Calculated properties

| crystal | system | method | remark | result |
|---|---|---|---|---|
| clean Ru(0001) | reaction Hf(NMe2)4 → C8H23HfN4* + H* (by C-H scission; Hf(NMe2)4 = tetrakis(dimethylamido)hafnium) at a full inhibitor layer of butanoic acid (bound by nPrCOOH → C4H7O2* + ½ H2; 6.3 per nm²), less one molecule per cell,, 1.57 nm² cell | r2SCAN+rVV10 | - | QTAIM charge of the reacting Ru atom at the transition state -0.02 e; QTAIM charge of the reacting C atom at the transition state 0.66 e; QTAIM charge of the reacting H atom at the transition state -0.21 e |
| OH-terminated disordered RuO<sub>2</sub> layer on Ru(0001) at 3.8 OH/nm², modelling native ruthenium oxide | reaction Hf(NMe2)4 → C8H23HfN4* + H* (by C-H scission; Hf(NMe2)4 = tetrakis(dimethylamido)hafnium) at a full inhibitor layer of (dimethylamino)trimethylsilane (bound by SiMe3(NMe2) + H* → SiC3H9* + C2H7N; 2.5 per nm²), 1.57 nm² cell | r2SCAN+rVV10 | one patch of a glass that a learned potential made | QTAIM charge of the reacting Ru atom at the transition state 0.99 e; QTAIM charge of the reacting O atom at the transition state -0.99 e; QTAIM charge of the reacting C atom at the transition state 0.34 e; QTAIM charge of the reacting H atom at the transition state 0.44 e |
| 4H-SiC(0001) surface with one OH group bonded to each topmost Si | reaction O-H* + RuO4 → O-RuO3(OH)*, 0.98 nm² cell | r2SCAN+rVV10 | on the hexagonally stacked one of this polytype's two terraces | QTAIM charge of the reacting Ru atom at the transition state 2.46 e |
| RuAl(110) with 9.0 F per nm² on its terrace | etch step *AlF + *F → AlF2(g) (the Al is an adatom, and takes F from the terrace), 1.00 nm² cell | r2SCAN+rVV10 | r2SCAN+rVV10's magnetism here may be an artefact | Bader atomic charge of the reacting ruthenium atom in the transition-state structure -1.33 e; Bader atomic charge of the reacting fluorine atom in the transition-state structure -0.87 e |
| clean Cu(111) | reaction Ru(tmm)(CO)3 → Ru(tmm)(CO)2* + CO* (Ru(tmm)(CO)3 = tricarbonyl(trimethylenemethane)ruthenium) at a full inhibitor layer of 1-octanethiol (bound by OctSH → C8H17S* + ½ H2; 6.1 per nm²), less one molecule per cell,, 1.48 nm² cell | r2SCAN+rVV10 | an unconfirmed saddle; the inhibitors move aside, over an unknown barrier | QTAIM charge of the reacting Ru atom at the transition state 0.68 e; QTAIM charge of the reacting C atom at the transition state 0.75 e |
| bare NiSi(010), in the setting Pnma, whose b is the shortest axis | reaction Ru(tmm)(CO)3 → Ru(tmm)(CO)2* + CO* (with further changes of bonds; Ru(tmm)(CO)3 = tricarbonyl(trimethylenemethane)ruthenium), 1.13 nm² cell | r2SCAN+rVV10 | the slab has a lower form | QTAIM charge of the reacting Ru atom at the transition state 0.60 e; QTAIM charge of the reacting C atom at the transition state -0.15 e |
| amorphous SiO2 with 4.1 OH per nm² | reaction O-H* + Ru(EtCp)(NC4H4) → O-Ru(EtCp)* + pyrrole (Ru(EtCp)(NC4H4) = (ethylcyclopentadienyl)(pyrrolyl)ruthenium), 1.45 nm² cell | r2SCAN+rVV10 | one patch of a glass that a learned potential made; the slab has a lower form | QTAIM charge of the reacting Ru atom at the transition state 0.74 e; QTAIM charge of the reacting N atom at the transition state -1.30 e |